Computed values

crystal	symmetry	case	theory	remark	engineering tensile strain at the peak stress [%]
Si$_{2}$N$_{2}$O	No. 36	sinoite structure, axes c < b < a, uniaxial tension along [100], other stresses relaxed	RPBE	not checked against measurements; in r2SCAN an instability sets in before the peak	32.5
Mo3Al	Pm-3n	Cr3Si-type structure, in tension along [110], other stresses relaxed	RPBE	not checked against measurements	22.5